Compound	Case	Theory	Remark	Result
amorphous SiO<sub>2</sub> with a surface OH density of 4.1 nm⁻²	etch step (*O)3SiF + HBr(g) → (*O)2SiBrF + *OH (HBr breaking the Si-O back bond), site: Si, initial bonds: F 1.56 Å, O 1.61 Å, O 1.62 Å, O 1.63 Å, bond broken: 1.63 Å, cell area: 1.45 nm²	transition-state theory on HSE06-D3(BJ)//r²SCAN+rVV10 with a ωB97M-V cluster correction	r2SCAN+rVV10 missed its lab check on barriers; one patch of a glass that a learned potential made; one site of one small amorphous model; the surface is metastable, as it has a lower form	log10 of the forward rate per vacant site (s⁻¹) from the gas at a reactant partial pressure of 1 Torr and 25 °C -12.6; log10 of the forward rate per vacant site (s⁻¹) from the gas at a reactant partial pressure of 1 Torr and 250 °C -6.2; log10 of the forward rate per vacant site (s⁻¹) from the gas at a reactant partial pressure of 1 Torr and 600 °C -2.7; log10 k (k in s⁻¹, reaction from the adsorbed state, 25 °C) -12.1; log10 k (k in s⁻¹, reaction from the adsorbed state, 250 °C) -1.9; log10 k (k in s⁻¹, reaction from the adsorbed state, 600 °C) 3.4
H/Si(110) surface, H-covered everywhere but the reaction site	reaction SiHCl3(g) → SiHCl2* + Cl* (dissociative adsorption) at two bonded surface atoms (bare Si and bare Si), surface supercell of 1.25 nm²	transition-state theory on rev-vdW-DF2//r²SCAN+rVV10	r2SCAN+rVV10 missed its lab check on barriers	log10 of the rate in s⁻¹ per unoccupied site for gas-phase reactant at 1 Torr crossing the barrier at 400 °C 1.6; log10 of the rate in s⁻¹ per unoccupied site for gas-phase reactant at 1 Torr crossing the barrier at 600 °C 1.5; log10 of the rate in s⁻¹ per unoccupied site for gas-phase reactant at 1 Torr crossing the barrier at 800 °C 1.5; log10 of the rate in s⁻¹ per unoccupied site for gas-phase reactant at 1 Torr crossing the barrier at 1000 °C 1.5; log10 of the surface reaction rate constant in s⁻¹, starting from the adsorbed state, at 400 °C 10.2; log10 of the surface reaction rate constant in s⁻¹, starting from the adsorbed state, at 600 °C 10.6
(2×1)-reconstructed Si<sub>0.5</sub>Ge<sub>0.5</sub>(100) surface with each dimer atom capped by a single hydrogen atom	reaction Si-H* + AlMe3 → Si-AlMe2* + CH4 (ligand exchange on a hydrogen-ended surface), surface supercell of 1.22 nm²	transition-state theory on RPBE//r²SCAN+rVV10	not checked against measurements; one random arrangement of the alloy	log10 of the rate in s⁻¹ per unoccupied site for gas-phase reactant at 1 Torr crossing the barrier at 100 °C -16.5; log10 of the rate in s⁻¹ per unoccupied site for gas-phase reactant at 1 Torr crossing the barrier at 200 °C -12.9; log10 of the rate in s⁻¹ per unoccupied site for gas-phase reactant at 1 Torr crossing the barrier at 300 °C -10.6; log10 of the rate in s⁻¹ per unoccupied site for gas-phase reactant at 1 Torr crossing the barrier at 400 °C -8.9
H-covered 4H-SiC(0001) with bilayer steps	reaction SiH2(g) + H* → SiH3* (insertion in a surface bond) at a surface C atom at a step's edge, 2.62 nm² cell	transition-state theory on ωB97M-V//r²SCAN+rVV10	not checked against measurements; a barrierless path may exist; a structure isn't fully relaxed	log10 of the rate in s⁻¹ per unoccupied site for gas-phase reactant at 1 Torr crossing the barrier at 1100 °C -0.2; log10 of the rate in s⁻¹ per unoccupied site for gas-phase reactant at 1 Torr crossing the barrier at 1350 °C 0.4; log10 of the rate in s⁻¹ per unoccupied site for gas-phase reactant at 1 Torr crossing the barrier at 1600 °C 0.8